DFT results

Task: estimate the AM05 result for orthorhombic Lu₂CoRu₅B₄ (Cmmm, No. 65) (under biaxial strain of +2% in the (010) plane).
Answer: calculated Eg 0.00 eV

Task: estimate the HSE06@PBE result for hexagonal CdS (cadmium(II) sulfide) (P6₃/mmc, No. 194) (under biaxial strain of +2% in the (112̄0) plane).
Answer: calculated Eg 1.17 eV
Experimentally, unstrained CdS (greenockite, P63mc) has a band gap of 2.4 eV.

Q: What does DFT-HSE06 give for tetragonal LiAlO₂ (lithium metaaluminate) (P4₁2₁2, No. 92)?
A: The calculated Eg is 6.49 eV.

Task: estimate the PBE+D3(BJ) result for tetragonal CuZnCl₄ (P4̄m2, No. 115) (under biaxial strain of -2.25% in the (001) plane).
Answer: calculated Eg 0.00 eV

Task: estimate the DFT (LDA) result for monoclinic CuInBr₄ (C2/m, No. 12) (under 2 GPa).
Answer: calculated Eg 0.30 eV

Q: What does GW (G0W0@LDA) give for trigonal CaMg₂Sb₂ (P3̄m1, No. 164) (uniaxial [112̄0] strain of +1%, laterally clamped)?
A: The calculated Eg is 1.34 eV.

Task: estimate the DFT-PBEsol result for W2Rh2C (R-3m) (-2.25% biaxial strain in the (0001) plane, other dimensions held).
Answer: calculated Eg 0.00 eV

Q: What does HSE06@PBE give for trigonal In₃GaTeSe₃ (P3m1, No. 156)?
A: The calculated Eg is 0.59 eV.

Q: What does GW (G0W0@PBE) give for trigonal ordered WS₀.₅Se₁.₅ (P3m1, No. 156) (-1% [11̄00] uniaxial strain)?
A: The calculated Eg is 1.19 eV.

Task: estimate the DFT-PBEsol result for tetragonal BaSrTiHfO₆ (I4̄, No. 82) (under biaxial strain of -1% in the (110) plane).
Answer: calculated Eg 2.55 eV

Q: What does PBE+D3(BJ) give for orthorhombic AlB₃N₄ (Imm2, No. 44) (under 1.5 GPa)?
A: The calculated Eg is 2.94 eV.

Task: estimate the PBE0 result for Ba2HfTiO6 (Pmm2).
Answer: calculated Eg 4.57 eV
When BaHf0.5Ti0.5O3 (alloy, amorphous) is measured, the optical gap is 4.6 eV (film, direct allowed transition fit, spectroscopic ellipsometry).

Q: What does PBE+D3(BJ) give for AuSbCl2I2 (P3m1) (at 3 GPa)?
A: The calculated Eg is 0.00 eV.

Task: estimate the PBE0 result for cubic strontium zirconium oxide (Pm3̄m, No. 221).
Answer: calculated Eg 5.67 eV

Q: What does optB88-vdW give for scheelite-type hafnium germanate?
A: The calculated Eg is 4.43 eV.

Task: estimate the HSEsol result for HfZrSi2O8 (C2/m).
Answer: calculated Eg 4.22 eV